r2SCAN meta-GGA gives Ti$_2$S$_3$Se (P$\bar{3}$m1, No. 164) a density of states within about 0.4 eV of the Fermi energy of 0.193 states/eV per atom.